Computed values

Calculations on extra O atom at an interstitial site near the amorphous Al$_2$O$_3$/amorphous InGaZnO$_4$ interface (z = 1.5 Å into a-InGaZnO$_4$ (z = 0 at interface 1), nearest bonded atoms 1 O at q = +2, 1 Al and 1 Ga at q = -2) with HSE06 (remark: one site in one model; the glass itself may hold the carrier; includes a wider rearrangement of the stack; not converged with the cell's size; this method missed its lab check; includes rebonding) yield a vertical level above valence band of amorphous InGaZnO4 (charge +2 to +1) of 2.81 eV, a relaxation energy after the vertical transition (charge +2 to +1) of 1.98 eV and a mass-weighted displacement ΔQ between the charge states (+2/+1) of 23.5 amu^½ Å.
Calculations on an O vacancy near the interface of amorphous SiO2 on amorphous InGaZnO4 (3.3 Å into the amorphous InGaZnO4 from interface 1, at a site bonded to 1 Ga + 1 In + 2 Zn) with HSE06 (remark: one site in one model; one charge is only metastable; the glass itself may hold the carrier; includes a wider rearrangement of the stack; this method missed its lab check; includes rebonding) yield a vertical level above valence band of amorphous InGaZnO4 (charge 0 to +1) of 0.77 eV, a relaxation energy after the vertical transition (charge 0 to +1) of 1.90 eV and a mass-weighted displacement ΔQ between the charge states (+1/0) of 47.4 amu^½ Å.
Calculations on extra O atom at an interstitial site near the amorphous HfO$_2$/amorphous InGaZnO$_4$ interface (0.5 Å into the amorphous HfO2 from interface 1, bonded to 1 O + 1 Zn at charge +2, bonded to 1 Hf + 1 In + 1 Zn at charge -2) with HSE06 (remark: one site in one model; a metastable level; includes a wider rearrangement of the stack; the defect moves or rebonds away from this site; not converged with the cell's size; its depth differs with its charge; this method missed its lab check; includes rebonding) yield a vertical level above valence band of amorphous InGaZnO4 (charge -1 to -2) of 3.73 eV, a relaxation energy after the vertical transition (charge -1 to -2) of 2.46 eV and a mass-weighted displacement ΔQ between the charge states (-1/-2) of 24.4 amu^½ Å.